First-principles data

We ran r2SCAN on Mg2CdZnTe4 (P-4m2) (at 6 GPa) and found that its ΔV/V is -10.86 %.
We ran r2SCAN on PdAuIn2 (#123) (P = 10 GPa) and found that its ΔV/V is -7.321 %.
When LaOBr (P4/nmm) (at 0.5 GPa) is calculated with r2SCAN, the ΔV/V is -1.522 %.
When CdAt2 (#166) (P = 2 GPa) is calculated with HSE06+D3, the ΔV/V is -9.815 %.
When GaN (#136) (P = 8 GPa) is calculated with r2SCAN, the ΔV/V is -3.967 %.
When GaAlNP (#156) (P = 1.5 GPa) is calculated with r2SCAN, the ΔV/V is -1.308 %.
We ran r2SCAN on Sc2RuIn (P4/mmm) (at 1.5 GPa) and found that its ΔV/V is -1.453 %.
We ran r2SCAN on Co2NiCu3Sn6 (#148) (P = 12 GPa) and found that its ΔV/V is -8.432 %.